Computed values

* BBr2 → BBr + Br (gas phase): CCSD(T)//ωB97X-D3(BJ) (remark: not checked against measurements) BDE(0 K) 2.62 eV
* bare (111) face of copper, (cyclopentadienyl)tris(dimethylamido)hafnium adsorbed on a full inhibitor layer of aniline (bound by aniline → C6H6N* + ½ H2; 5.4 per nm²), lateral cell area 1.48 nm², under 10 Pa of gas: transition-state theory on r²SCAN+rVV10 (remark: not checked against measurements; with estimated vibrations) common logarithm of the fraction of sites occupied by the intact molecule at equilibrium at 250 °C, disregarding reactions -10.0
* corundum (aluminum(III) oxide), interstitial gold (Au_i): DD-RSH-CAM (remark: the guest may have taken a host atom's site) nearest-neighbour distance dNN of Au (neighbour: O), charge +5 1.93 Å, nearest-neighbour distance dNN of Au (neighbour: O), charge +4 1.95 Å, nearest-neighbour distance dNN of Au (neighbour: O), charge +3 2.02 Å, nearest-neighbour distance dNN of Au (neighbour: O), charge +2 2.02 Å, nearest-neighbour distance dNN of Au (neighbour: O), charge +1 2.03 Å
* a 2-atom Cu cluster on bare Si(100), with buckled dimers (p(2×2)), lowest flat-lying form: r²SCAN+rVV10 (remark: may include a change of the surface itself) minimum Cu-Cu interatomic distance in the cluster 2.45 Å, nearest-neighbor distance to a surface Si atom 2.28 Å, cluster net charge from Bader analysis 0.06 e, sum of the Hirshfeld spin moments of the cluster atoms 0.0 μ_B, adhesion energy relative to the free cluster frozen in its supported geometry (positive = bound) 5.04 eV
* non-crystalline In–Ga–Zn oxide with [In]:[Ga]:[Zn] = 4:1:1, In atom (bonded to 6 O; 3.83 Å from the defect) at interstitial H (charge -1; as a hydroxyl; nearest metals In at 2.3 Å, Zn at 2.4 Å, In at 2.5 Å, Zn at 2.5 Å and In at 2.7 Å): r2SCAN (remark: not checked against measurements; a learned potential made the glass; it may ionize in a larger cell; metals trap two of the electrons, and in HSE06 such forms are almost never as stable as charge +1; without the cell's charged background, about 0.2 eV higher per unit of positive charge; with the core hole its sign may differ) initial-state In 1s binding energy relative to the average for indium in the defect-free film -0.14 eV, initial-state In 1s core-level binding energy shift relative to the same atom in the defect-free structure 0.24 eV
* wurtzite AlN with Sc on 41.7% of the cation sites, with the dopants confined to every second basal plane, stress-free, Al28Sc20N48 cell, uniform polarization reversal through the layered hexagonal structure: HSE06 on r²SCAN+rVV10 geometries (remark: not checked against measurements) ferroelectric switching energy barrier 77.0 meV per formula unit
* bare (0001) face of ruthenium, (cyclopentadienyl)tris(dimethylamido)hafnium adsorbed on a full inhibitor layer of hexafluoroacetylacetone (enol) (bound by Hhfac → C5HO2F6* + ½ H2; 2.5 per nm²), less one molecule per cell,, 1.57 nm² supercell: optB88-vdW//r²SCAN+rVV10 (remark: not checked against measurements) E_ads of the molecule (negative = bound) -2.29 eV
* a regular Si-N bond near the interface of nitrided SiO2 on Si(001), 1.5 Å into the amorphous SiO2 from interface 1, total charge 0, reaction: Si-N + H2 → Si-H + H-N: RPBE (remark: one path at one site in one model; may include a change elsewhere in the stack; not checked against measurements) transition-state energy relative to the isolated neutral site and gas-phase H2 2.60 eV, energy of the reaction-path end point relative to the neutral site and H2 at infinite separation 0.87 eV
* bare C54-TiSi2(001), F atom (bonded to C; one of 2 alike) of intact adsorbed CHF3, coverage 0.64 per nm²: r²SCAN ΔSCF on r²SCAN+rVV10 geometries (remark: its lab check passed, but had no case like this; the thin slab distorts; the surface is metastable, as it has a lower form) F 1s binding energy (referenced to the Fermi level, calibrated to one measured line) 689.58 eV
* one Cd atom on unsupported monolayer h-BN with a four-atom pore (one B and its three neighbours missing): RPBE on r²SCAN+rVV10 geometries (remark: not checked against measurements) through-plane migration barrier across the sheet from the landing site 3.21 eV
* freestanding ZrO2 membrane with (110) faces and 4 cation layers, derived from the polar oIII polymorph (Pca2_1), bare slab, polar direction along c: r²SCAN on r²SCAN+rVV10 geometries (remark: not checked against measurements) surface energy (mean of both faces) 1.6 J m-2, relative energy with the bulk monoclinic (P21/c) phase set to zero 965.8 meV per cation, E(parent bulk) − E(monoclinic P21/c bulk) 50.0 meV per cation, absolute electrostatic potential energy difference between the vacuum regions on either side of the slab 0.00 eV
* bare Mo(110), reaction HfCl4 → HfCl3* + Cl*, 1.12 nm² cell, gas at 10 Pa: transition-state theory on optB88-vdW//r²SCAN+rVV10 (remark: r2SCAN+rVV10 missed its lab check on sticking probabilities; an unconfirmed saddle; the product can fall back, so it assumes a further step that takes 1 s; the product is barely a minimum; with estimated vibrations) log10 of the net turnover frequency in s⁻¹ at 150 °C, neglecting competing reactions -0.7, log10 of the net turnover frequency in s⁻¹ at 250 °C, neglecting competing reactions -0.6, log10 of the net turnover frequency in s⁻¹ at 350 °C, neglecting competing reactions -0.5, log10 of the net turnover frequency in s⁻¹ at 450 °C, neglecting competing reactions -0.4
* wurtzite GaN [P63mc], Er on Ga's site, neutral, 1e20 defects/cm³, averaged over directions: r²SCAN + T-matrix and Boltzmann transport (remark: this method missed its lab check) κ_lat(200 K) 132 W/(m K), κ_lat(400 K) 80.8 W/(m K), κ_lat(600 K) 60.1 W/(m K)
* zinc blende AlN with Sc on 25% of the cation sites, stress-free, one quasi-random Al36Sc12N48 cell: r2SCAN (remark: not checked against measurements) ΔE vs. wurtzite (B4) 32.7 meV per formula unit
* PtAl [P213], Pt on Al's site paired with one Al vacancy: r2SCAN (remark: not checked against measurements) volume of migration 4.7 Å^3, ν0 (Vineyard) 5.1 THz, magnitude of the unstable-mode frequency at the saddle point 2.8 THz
* aqueous cleavage of the Si-H bond of SiH-H on an edge of a ten-atom cage cut from silicon and capped with H, as on a (100) face (a cluster model of silicon) by water, direct mechanism in pure water, no adduct, 3 extra explicit H2O: r²SCAN-D4/SMD//B3LYP-D4 (remark: this method missed its lab check; the change with temperature is unreliable) per-bond log10 TST rate (rate in s⁻¹) in water alone at T = 80 °C -4.9, per-bond log10 TST rate (rate in s⁻¹) in water alone at T = 160 °C -3.3